First-principles data

gaseous CoCl2(SMe2)⁺, quintet, cation of: dichloro(dimethyl sulfide)cobalt by ωB97X-D3(BJ) (remark: a ground state's spin is unsure) → distance from central Co to ligand Cl 2.048 Å, internuclear separation R(Co–S) 2.338 Å, Cl–Co–Cl angle 137 °, Cl–Co–S angle 110 °
splitting of Co(C<sub>2</sub>H<sub>5</sub>)Cl* into co-products CoCl* and C<sub>2</sub>H<sub>5</sub>* on the (0001) face of cobalt by r²SCAN+rVV10//rev-vdW-DF2 (remark: this method puts whole depositions too far uphill) → ΔE<sub>r</sub> (each adsorbed species calculated separately) -0.03 eV
Ag replacing one Ni atom at a depth of 3.8 Å in Ni-terminated δ-Ni<sub>2</sub>Si(100), unit cell with b < a < c by r²SCAN+rVV10 on rescaled rev-vdW-DF2 geometries (remark: the same calculation in rev-vdW-DF2 missed its lab check on pure metals; the clean slab may be magnetic) → formation energy of substitutional Ag on the Ni site, referenced to solid Ag and ferromagnetic solid Ni 2.14 eV
amorphous gallium zinc oxide with an atomic Ga:Zn ratio of 1:1, H atom (neighbours Ga at 1.58 Å (which has 3 O), Zn at 2.10 Å (4 O); nearest O at 2.49 and 2.69 Å) at an O vacancy holding one H (charge -1; as H on metal; the missing O was bonded to 2 Ga and 1 Zn; nearest metals Ga at 1.9 Å, Zn at 1.9 Å, Ga at 2.4 Å, Zn at 3.2 Å and Ga at 3.3 Å) by r2SCAN (remark: such values missed their lab check, which had only other elements; a learned potential made the glass; metals trap two of the electrons, and in HSE06 such forms are almost never as stable as charge +1) → electric quadrupole coupling constant C_Q of the ²H nucleus 0.076 MHz, asymmetry parameter η of the electric field gradient tensor 0.09
amorphous InGaZnO<sub>4</sub>, O atom (bonded to 4 Zn; 2.56 Å from the defect) at an O vacancy (charge +2; the missing O was bonded to 1 In, 1 Ga and 2 Zn; nearest metals Zn at 1.9 Å, Ga at 2.1 Å, Zn at 2.5 Å, In at 3.0 Å and Ga at 3.1 Å) by r2SCAN (remark: not checked against measurements; a learned potential made the glass; without the cell's charged background, about 0.2 eV higher per unit of positive charge; with the core hole its sign may differ) → initial-state contribution to the O 1s binding energy shift from the average over O atoms in the defect-free film 0.62 eV, initial-state contribution to the O 1s binding energy shift, referenced to the same atom with no defect present 0.52 eV
Ge(100)-(2×1):H with one H per dimer atom, etch step (*Ge)2(*GeH)GeH + NH3(g) → (*Ge)2GeH(NH2) + *GeH2 (NH3 breaking the Ge-Ge dimer bond), 1.28 nm² supercell by transition-state theory on RPBE//r²SCAN+rVV10 (remark: r2SCAN+rVV10 missed its lab check on barriers) → log10(r/s⁻¹) for barrier crossing per vacant site from the gas at 1 Torr and 25 °C -16.6, log10(r/s⁻¹) for barrier crossing per vacant site from the gas at 1 Torr and 250 °C -8.0, log10(r/s⁻¹) for barrier crossing per vacant site from the gas at 1 Torr and 600 °C -3.3
Cu(111) (bare) vs. AlN(0001) (top Al atoms: 75% NH<sub>2</sub>, 25% NH<sub>3</sub>), initial uptake of tetrakis(tert-butoxo)hafnium with no inhibitor, 10 Pa precursor partial pressure by transition-state theory on rev-vdW-DF2//r²SCAN+rVV10 (no better than guessing on published processes) (remark: this method missed its lab check on sticking probabilities; first steps on ideal surfaces, not a film's selectivity; the limits are for a further step that takes 1 s or no time; this approach missed its lab check on selectivity) → lower limit of log_10[R<sub>uptake</sub>(Cu(111))/R<sub>uptake</sub>(AlN)] at 250 °C 7.0, lower limit of log_10[R<sub>uptake</sub>(Cu(111))/R<sub>uptake</sub>(AlN)] at 350 °C 4.6, upper limit of log10 of the uptake rate on Cu(111) over that on AlN at 250 °C 10.0, upper limit of log10 of the uptake rate on Cu(111) over that on AlN at 350 °C 8.9
gaseous PH2(tBu), name: (tert-butyl)phosphine by ωB97M-V without VV10//ωB97X-D3(BJ) → total dipole moment 1.20 D
organosilicate glass (SiCOH) with one methyl group to three Si (modelled as Si30C10O55H30), reaction Si-O + HCl → Si-Cl + H-O of one molecule with one Si-O bond, at one 1.65 Å bond picked for a low transition state, with the attacked Si bonded to 3 O and 1 C, and the leaving O to 2 Si at an angle of 122° to the bond by r²SCAN+rVV10 (remark: barely checked against measurements; the glass is a bond-switching model; probably about 0.2 eV too low, to judge by coupled cluster on molecules) → ΔE‡ (relative to the separated gas molecule and glass) 0.81 eV, activation barrier ΔE‡ referenced to the molecule's most stable precursor state at the bond 1.21 eV
vacuum-separated ZrO<sub>2</sub> (100) slab containing 2 cation layers and constructed from the monoclinic structure (space group P21/c), adsorbate-free by HSE06 on r²SCAN+rVV10 geometries (remark: not checked against measurements) → surface energy γ (mean of both faces) 1.5 J/m², energy difference E − E<sub>m</sub> (m: bulk monoclinic P21/c phase) 1286.5 meV per cation, unsigned vacuum potential jump ΔV<sub>vac</sub> between opposite faces 0.00 eV
selenium-doped InAs (F-43m) with a dopant concentration of 6.6×10²⁰ atoms/cm³ (3.7% of the arsenic replaced), neutral dopant repeated periodically, cell clamped at the dopant-free r2SCAN+rVV10 lattice, SO coupling ignored by r2SCAN (remark: the same calculation in HSE06 missed its lab check; the sampled k-points may miss some valleys) → absorption-edge blueshift for the pristine host with as many added electrons and a uniform compensating background 1.438 eV, optical mass of the pristine host at the same free-electron density with compensating jellium 0.238 mₑ, Drude plasma frequency of the pristine host with the same electron concentration and a uniform compensating background 1.95 eV
cubic BAs, Mo<sub>i</sub> by r²SCAN with HSE06 band edges (remark: a lower state may be missing) → ZPL (e⁻ capture at q = +1) 1.26 eV, Franck–Condon relaxation energy on electron trapping by the +1 charge state 0.11 eV, mean phonon energy of the q → q − 1 electron-capture transition with q = +1 46 meV, S (Huang–Rhys, lower bound) for e⁻ capture at q = +1 2.4, classical barrier for nonradiative electron capture in the +1 charge state 2.98 eV, full width at half maximum of the emission band at 300 K for electron capture at charge +1 0.20 eV